Task: estimate the r2SCAN meta-GGA result for a C interstitial in m-HfO₂ (M_tot = 1 μ_B at q = -3, M_tot = 0 μ_B at q = -4, metastable state at q = -3) (remark: one charge is never the lowest (negative U); the same atoms are lower as another defect; this method missed its lab check).
Answer: transition level above valence band (-3/-4) 3.15 eV and transition level below conduction band (-3/-4) 1.43 eV

Task: estimate the harmonic transition-state theory on r2SCAN+rVV10//rev-vdW-DF2 result for CH₂CH* → CH₂* + CH* on Si-terminated NbSi₂(10-12) (remark: the same calculation in rev-vdW-DF2 missed its lab check on barriers; the barrier may be far too high, as the path may not begin at the reactant's lowest pose).
Answer: log10 of the forward rate constant in s⁻¹ (200 °C) 3.7, log10 of the forward rate constant in s⁻¹ (300 °C) 5.3, log10 of the forward rate constant in s⁻¹ (400 °C) 6.5 and log10 of the backward rate constant in s⁻¹ (300 °C, per site at unit coverages) 2.0

Task: estimate the PBEsol ΔSCF on r2SCAN+rVV10 geometries result for an O atom (bonded to C, and to Ti of the surface) of intact adsorbed acetylacetone (enol) on pristine C54 TiSi₂(001) (areal coverage of 0.64 per square nanometer) (remark: not checked against measurements; the thin slab distorts; the surface is metastable, as it has a lower form).
Answer: core-level O 1s binding-energy shift (relative to O bonded to C in gaseous Hacac, after adding the adsorbate-free surface's work function) -1.92 eV

Task: estimate the r2SCAN meta-GGA result for Ge on Ga's site next to Li on Ga's site in wurtzite GaN in P63mc (charge -1, Cs symmetry, local vibrational mode: the 8th highest of 8, in a phonon gap) (remark: its lab check passed, but had no case like this).
Answer: harmonic wavenumber 419 cm-1, harmonic wavenumber (⁶Li in place of ⁷Li at the defect's Li) 427 cm-1 and harmonic wavenumber (¹⁵N in place of ¹⁴N at an N 2.02 Å from the defect's Li) 415 cm-1

Task: estimate the PW6B95-D3(BJ)//ωB97X-D3(BJ) result for the gas-phase ligand exchange MoOF4 + Al(CH3)2Cl → MoOClF3 + Al(CH3)2F (remark: not checked against measurements).
Answer: reaction enthalpy at 298 K -8.5 kJ/mol

Task: estimate the ωB97M-V/SMD//B3LYP-D4 result for the first intermediate in the aqueous cleavage of the Ge-Si bond of GeH(SiH3)F-SiH3 (a cluster model of SiGe) by HF2⁻ (3 further explicit waters, etchant at 1 mol/L, associative path; at this point: adduct).
Answer: Ge-Si Wiberg bond order (bond to the leaving group) 0.97, intrinsic atomic orbital charge on the central Ge 0.53 e and intrinsic atomic orbital charge on the leaving Si 0.45 e

Task: estimate the optB88-vdW//r2SCAN+rVV10 result for the reaction [C4H9S]* + MoCl5 → Cl* + [C4H9S]MoCl4 at a full inhibitor layer of butanethiol (bound by BuSH → C4H9S* + ½ H2; 6.1 per nm²) on bare Cu(111) (1.48 nm² cell) (remark: not checked against measurements; the separated products may be too high).
Answer: reaction energy (from the separated reactants to the separated products) 0.31 eV

Q: What does PBE0-D3(BJ) on r2SCAN+rVV10 geometries give for the reaction Si-O + H2O → Si-OH + H-O of one molecule with one Si-O bond in amorphous SiOCN network in which 11% of the atoms are hydrogen (simulation cell Si₄₀O₄₀N₁₈C₁₀H₁₄) (lowest obtained in a survey of bonds of the same type) (remark: the same calculation in r2SCAN+rVV10 missed its lab check on reaction energies; the glass is a bond-switching model)?
A: The reaction energy (from the free gas and the empty glass, negative if favourable) is -1.18 eV.

Q: What does PBEsol ΔSCF on r2SCAN geometries give for C on O's site next to S on O's site in α-quartz SiO2 in P3221 (charge 0, atom: S with 1 C at 1.78 Å and 2 Si at 2.16 to 2.23 Å, part of the defect) (remark: such values missed their lab check, which had only other elements)?
A: The core-level S 2p binding-energy shift (relative to S on O's site at charge 0) is 1.59 eV.

Task: estimate the r2SCAN meta-GGA result for an O atom (bonded to 1 In and 3 Zn; 3.20 Å from the defect) at an O vacancy (charge +2; the missing O was bonded to 4 Zn; nearest metals Zn at 2.0 Å, Zn at 2.1 Å, Zn at 2.2 Å, Zn at 2.8 Å and Zn at 3.3 Å) in amorphous InGaZnO_x (In/Ga/Zn molar ratio 1/1/4) (remark: not checked against measurements; a learned potential made the glass; without the cell's charged background, about 0.2 eV higher per unit of positive charge; with the core hole its sign may differ).
Answer: initial-state O 1s binding-energy shift (relative to its element's mean in the defect-free film) -0.15 eV and initial-state O 1s binding-energy shift (relative to the same atom without the defect) 0.14 eV

Q: What does scalar-relativistic r2SCAN give for the Sc + Au system (two neutral atoms in free space) (Φ = V/V_C, with V_C the bare-nucleus Coulomb repulsion, lowest electronic state found) (remark: not checked against measurements)?
A: The screening function (2.2 Å apart) is -0.000249.

Task: estimate the CCSD(T)//PBE0-D3(BJ) result for the gas-phase reaction Ge(CH2Ph)Cl3 → GeCl3 + CH2Ph.
Answer: bond dissociation enthalpy at 298 K 288.2 kJ/mol

Task: estimate the ωB97X-D3(BJ) result for gaseous AlH(CH3CH(CH3)O)(CH3).
Answer: dipole moment 0.26 D

Q: What does RPBE on r2SCAN geometries give for a Ru interstitial in tetragonal Mo₂N in I4₁/amd, No. 141 (remark: not checked against measurements; the host's order may not be its lowest; the perfect host can distort, which makes this less sure; the ideal crystal is unstable in this method; a lower, rearranged form of the interstitial may be missing; a lower, disordered structure isn't counted)?
A: The solution energy (against bulk Ru) is 4.76 eV.

Q: What does DFT-LDA give for polar orthorhombic (Pca21) Hf0.5Zr0.5O2 with V on 12.5% of the cation sites and N on 6.25% of the anion sites (stress-free, one quasi-random Hf14Zr14V4O60N4 cell, single domain, axis 1 the long one and 3 along the polarization as counted from fluorite) (remark: not checked against measurements)?
A: The elastic constant C44 is 77 GPa, the elastic constant C55 is 56 GPa and the elastic constant C66 is 99 GPa.

Q: What does HISS give for amorphous Ga-Zn-O (Ga:Zn = 1:5) containing one interstitial H₂ molecule (mean over positions adjacent to cavities, electron chemical potential at the CBM, measured from H₂ gas) (remark: a learned potential made the glass; not checked against measurements)?
A: The formation energy (charge 0, where H2 stays whole) is 0.10 eV.

Task: estimate the RPBE ΔSCF on r2SCAN+rVV10 geometries result for a Cl atom (bonded to 3 Ru of the surface) of reacted AlMeCl2 (split into CH3AlCl (on Ru) and Cl (on Ru)) on adsorbate-free Ru (0001) facet (areal coverage of 0.99 per square nanometer) (remark: its lab check passed, but had no case like this; other products may be lower).
Answer: core-level Cl 2p3/2 binding energy (from the Fermi level, calibrated to one measured line) 198.90 eV

Task: estimate the CCSD(T)//ωB97X-D3(BJ) result for gaseous TaHCl2 (name: dichlorohydridotantalum) (remark: not checked against measurements).
Answer: vertical ionization energy 8.05 eV, adiabatic ionization energy 7.85 eV and vertical electron affinity 1.10 eV

Task: estimate the r2SCAN+rVV10//rev-vdW-DF2 result for the reaction C2H2* → CHC* + H* on Pt(111) (remark: not checked against measurements).
Answer: reaction energy (each species adsorbed separately) 0.50 eV

Task: estimate the detailed balance with unit sticking on r2SCAN+rVV10//rev-vdW-DF2 result for the CH₃CH(CH₃)CH₃ adsorbate on the Al/Co-terminated CoAl(110) facet (remark: the same calculation in rev-vdW-DF2 missed its lab check on binding energies; the slab's lower magnetic state isn't used).
Answer: log10 of the desorption rate constant in s⁻¹ (200 °C) 10.1, log10 of the desorption rate constant in s⁻¹ (300 °C) 11.0 and log10 of the desorption rate constant in s⁻¹ (400 °C) 11.6

Q: What does r2SCAN + spin-orbit coupling + Boltzmann transport with a constant mean free path give for orthorhombic Ca₇Tl₃N₂ in Cmmm, No. 65 (r²SCAN meta-GGA geometry, axes labelled b, a, c from longest to shortest) (remark: the same calculation in r2SCAN missed its lab check; a component's sign depends on the scattering that is assumed; may not be converged; so anisotropic that a polycrystal's value can lie far from the mean)?
A: The ordinary weak-field Hall coefficient at 295 K (negative if electron-like) (field along a) is -1.49 ×10⁻¹⁰ m³/C, the ordinary weak-field Hall coefficient at 295 K (negative if electron-like) (field along b) is 0.004 ×10⁻¹⁰ m³/C, the ordinary weak-field Hall coefficient at 295 K (negative if electron-like) (field along c) is 19.0 ×10⁻¹⁰ m³/C and the ordinary weak-field Hall coefficient at 295 K (negative if electron-like) (averaged over directions) is 5.84 ×10⁻¹⁰ m³/C.

Task: estimate the ωB97M-V/SMD//B3LYP-D4 with 12 explicit outer waters result for the aqueous equilibrium [TaO(OH)4(H2O)]⁻ ⇌ [TaO(OH)5]²⁻ + H⁺ (remark: this method missed its lab check; the method's mean absolute error on like measurements is 1.6 log units).
Answer: pKa at 25 °C 8.9 and standard Gibbs energy of reaction at 25 °C 50.8 kJ/mol

Task: estimate the PBE0-D3(BJ) result for the gas-phase reaction GeMe3(OiPr) → GeMe3(OH) + propene (remark: not checked against measurements).
Answer: activation enthalpy at 298 K (one step) 252.7 kJ/mol and activation entropy at 298 K and 1 bar (one step) 8 J/(mol K)

Task: estimate the r2SCAN+rVV10 result for the reaction NH2(surface) + 1/2 Cl2(g) → Cl(surface) + 1/2 N2(g) + H2(g) on AlN(10-10), with one NH2 on each top Al and one H on each top N, after replacing 1.1 NH2 per nm² by Cl (simulation cell with a 0.93 nm² cross-section parallel to the surface) (remark: not checked against measurements).
Answer: mean reaction energy (from zero up to this coverage) -1.01 eV

Q: What does optB88-vdW//rev-vdW-DF2 give for the reaction CH3NH2* → CH2NH2* + H* on Al/Sc-terminated Al3Sc(111) (remark: the same calculation in rev-vdW-DF2 missed its lab check)?
A: The activation barrier from the adsorbed reactant is 1.42 eV and the energy of the transition state relative to the gas-phase reactant is 0.23 eV.

Q: What does ωB97M-V//ωB97X-D3(BJ) give for the gas-phase dissociation CH2NMe2⁻ → NMe2⁻ + CH2 (parent molecule: dimethylaminomethyl radical) (remark: not checked against measurements; the ion is at best metastable)?
A: The dissociation energy at 0 K is 3.33 eV.

Task: estimate the optB88-vdW//r2SCAN+rVV10 result for butyl(dimethylamino)dimethylsilane adsorbed on amorphous Al₂O₃ surface bearing 7.2 OH groups per nm² (cell footprint 2.22 nm²) (remark: not checked against measurements; one patch of a glass that a learned potential made; the slab has a lower form).
Answer: molecular adsorption energy (negative if bound) -1.59 eV

Q: What does transition-state theory on optB88-vdW//r2SCAN+rVV10 give for the reaction GeH4 → GeH3* + H* on bare Si₀.₅Ge₀.₅(100) in the p(2×2) buckled-dimer reconstruction (cell footprint 1.22 nm², gas pressure set to 10 Pa) (remark: r2SCAN+rVV10 missed its lab check on sticking probabilities; a by-product's leaving isn't counted; a lower path may exist; one random arrangement of the alloy; the product can fall back, so it assumes a further step that takes 1 s)?
A: The log10 of the net rate per site in s⁻¹, ignoring competing reactions (150 °C) is 1.9, the log10 of the net rate per site in s⁻¹, ignoring competing reactions (250 °C) is 1.9, the log10 of the net rate per site in s⁻¹, ignoring competing reactions (350 °C) is 1.3 and the log10 of the net rate per site in s⁻¹, ignoring competing reactions (450 °C) is -0.2.

Task: estimate the ωB97X-D3(BJ) result for gaseous POI⁻ (doublet, anion of: iodooxophosphorus).
Answer: P-O distance 1.504 Å, P-I distance 2.677 Å and I-P-O angle 108 degrees

Q: What does r2SCAN meta-GGA give for an O atom (bonded to 1 In and 2 Ga; 2.87 Å from the defect) at an O vacancy holding one H (charge +1; as H on metal; the missing O was bonded to 4 In; nearest metals In at 2.2 Å, In at 2.3 Å, In at 2.5 Å, In at 2.5 Å and Ga at 3.5 Å) in low-density amorphous InGaZnO₄ (5.53 g/cm³) (remark: not checked against measurements; a learned potential made the glass; without the cell's charged background, about 0.2 eV higher per unit of positive charge; with the core hole its sign may differ)?
A: The initial-state O 1s binding-energy shift (relative to its element's mean in the defect-free film) is 0.85 eV and the initial-state O 1s binding-energy shift (relative to the same atom without the defect) is 0.15 eV.

Task: estimate the optB88-vdW//rev-vdW-DF2 result for the reaction Ti(NH3)I2* → Ti(NH2)I2* + H* on N/Ti-terminated TiN(100) (remark: this method puts whole depositions too far uphill).
Answer: reaction energy (each species adsorbed separately) -0.55 eV

Task: estimate the r2SCAN with HSE06 band edges result for a N interstitial in hexagonal La₂O₃ in P-3m1, No. 164 (remark: a lower state may be missing; the guest may have taken a host atom's site; a further charge may be stable).
Answer: lowest stable charge -3 e